AlBN2 (Pmma) / MACE-MPA-0 (machine-learned potential) (remark: doubtful: it includes the strain energy of another functional's geometry) / formation energy from the elements: -0.87 eV per atom
Se2TaTe2Y (P-6m2) / PBE+D3(BJ) / formation energy from the elements: -0.72 eV per atom
BaPbSn2O6 (P4/mmm) / r²SCAN+rVV10 / formation energy from the elements: -2.09 eV per atom
PbSi3C4 (Cm) / DFT-PBE (remark: doubtful: it includes the strain energy of another functional's geometry) / formation energy from the elements: 0.34 eV per atom